Task: estimate the r2SCAN meta-GGA result for Nb$_2$VB$_2$ in P4/mbm.
Answer: interband contribution to ε$_2$ at 3 eV 18 and interband contribution to ε$_2$ at 5 eV 13